At the optB88-vdW//r²SCAN+rVV10 level, the reaction HfCp(NMe2)3 → C11H22HfN3* + H* (by C-H scission; HfCp(NMe2)3 = (cyclopentadienyl)tris(dimethylamido)hafnium) at a full inhibitor layer of methanesulfonic acid (bound by MeSO3H → CH3SO3* + ½ H2; 6.1 per nm²) on bare (110) face of tungsten (1.48 nm² of surface per supercell) (remark: not checked against measurements; an inhibitor lifts off the surface, over an unknown barrier; an unconfirmed saddle; includes a rearrangement of the surface; the inhibitors move aside, over an unknown barrier) shows an E_TS relative to the separated reactants of 0.32 eV, a transition-state energy relative to the adsorbed state of 1.33 eV and a change in transition-state energy on inhibition, inhibited minus uninhibited, most favourable site on each surface of 2.84 eV.